| crystal | symmetry | system | experiment | method | result |
|---|---|---|---|---|---|
| Sc2Se3 | Fddd | - | band gap 2.13 eV, density 4.55 g/cm³ (Sc2S3 type, orthorhombic, 298 K) | HSE06 | calculated minimum direct energy gap 1.48 eV; calculated electronic band gap E_g with SOC included 1.30 eV; volumetric mass density 4.48 g/cm³; energy relative to the most stable decomposition products -120 meV/atom |
| Ga4GeSi2As6Se3 | C2 | - | - | r²SCAN | modulus of rigidity 34 GPa; modulus of elasticity in tension 84 GPa |
| Al1 Si1 Tc1 | P4/nmm | temperature: 300, grain: 20, mass of: Tc, mass: 55.0 | - | Boltzmann equation in r2SCAN, with Tc's mass set to 55 | κ_l,avg (T = 300 K, grain size 20 nm, BTE/r2SCAN, mass of one species altered) 14.10 W/(m·K) |
| CsSH | I4/m | - | - | r²SCAN | modulus of rigidity 10 GPa; modulus of elasticity in tension 24 GPa |
| La1 O4 Pt2 | P4₂/mmc | - | - | r²SCAN | heat of formation -1.74 eV per atom |
| CdVO3 | P-1 | - | - | r2SCAN+U | bulk modulus B_0 154 GPa |
| K5Re(CN)6 | C2/m | - | - | r²SCAN | ion-clamped dielectric constant (r²SCAN) 3.14 |
| Cr1 Ni6 O8 | Fm3̄m | - | - | r2SCAN+U | bulk modulus B_0 183 GPa |